First-principles data

AlN(10-10) terminated by one OH per top Al and one H per top N, after OH→Br substitution of 6.5 per nm² (0.93 nm² surface cell) was studied in r²SCAN+rVV10 (remark: from a provisional projection; the starting surface has a lower form), where its mean Br-Al ICOHP for added bromine bonded to 1 Al equals -6.70 eV and its mean ICOBI per Br–Al bond, added Br with 1 Al neighbours equals 0.88.